{"formula": "Th6Mn23-type Zr6Fe23", "sg": "Fm-3m", "xc": "r2SCAN", "N(E_F) [per eV per atom]": 0.58}
{"formula": "NiHgCsCl6", "sg": "C2", "xc": "r²SCAN+U+rVV10", "maximum integrated spin magnetization within an atomic sphere [Bohr magnetons]": 1.62}
{"formula": "Ga2IrZr2", "sg": "P4/mnc", "xc": "r2SCAN", "mean atomic volume [Å³ per atom]": 17.6}
{"formula": "IrBr2Cl2", "sg": "P2/m", "case": "iridium-193 Mössbauer spectra", "xc": "r²SCAN+rVV10", "iridium isomer shift referenced to metallic iridium [mm/s]": -1.14}
{"formula": "C18H10N2O2S2", "sg": "Cc", "xc": "r²SCAN+rVV10 shifted to the HSE06 gap", "static index of refraction (electronic only)": 2.09, "clamped-ion dielectric permittivity ε(∞)": 4.35, "RI at 589 nm": 2.46, "static electronic birefringence": 0.625, "birefringence at 589 nm": 1.230, "direct absorption onset at α = 1 μm⁻¹ [eV]": 2.36}
{"formula": "TiCa2NaCl8", "sg": "P2/m", "xc": "r²SCAN+U+rVV10", "mean atomic volume [Å³ per atom]": 25.4}
{"formula": "CuAgRbBr6", "sg": "Cm", "xc": "HSE06", "theoretical minimum direct band gap [eV]": 0.79}
{"formula": "Zn2Co2Mn", "sg": "R-3m", "xc": "r2SCAN", "μ_0M [T]": 1.17, "spin polarization of the density of states at the Fermi level [%]": -23}
{"formula": "ZnPt2PdSc4", "sg": "R-3m", "xc": "r2SCAN", "C11 [GPa]": 187, "C12 [GPa]": 100, "C13 [GPa]": 90.2, "C33 [GPa]": 199, "C44 [GPa]": 29.7, "C14 [GPa]": -14.5}
{"formula": "Al3PtSc2", "sg": "R-3m", "xc": "r2SCAN", "remark": "metallic, and in good metals electrons carry most of the heat", "ratio of bulk modulus to shear modulus": 1.55, "v_l [km s⁻¹]": 6.20, "transverse elastic wave velocity v_t [km s⁻¹]": 3.65, "v_m [km s⁻¹]": 4.05, "Debye temperature [K]": 466, "minimum lattice thermal conductivity κ_min [W/(m K)]": 1.1}
{"formula": "Ti2AuZn", "sg": "P4/mmm", "xc": "r2SCAN", "mean atomic volume [Å³ per atom]": 16.1}
{"formula": "RhRuFeTi", "sg": "F-43m", "xc": "r2SCAN", "minimum Fe–Ru interatomic distance [Å]": 2.62, "minimum Ti–Rh interatomic distance [Å]": 2.62, "minimum Ti–Ru interatomic distance [Å]": 2.62}